Compound	Symmetry	Case	lab value	Theory	Result
YAlO3 (yttrium orthoaluminate)	#167	-	-	PBE	length of lattice vector a 5.305 Å; unit-cell parameter c 12.75 Å
zinc-blende CdTe	F-43m	(110) surface, 18.4 Å film	ionisation energy = 5.78 eV ((110) face, photothreshold)	HSE06@PBE	E_vac − E_VBM 5.62 eV
Na6ZnSe3S	#186	-	-	PET-OMat-S (machine-learned potential)	B0 26 GPa
HfZr3O8	#71	(001) surface, 6.9 Å thick layer	-	PBE	conduction band minimum below the vacuum level 3.61 eV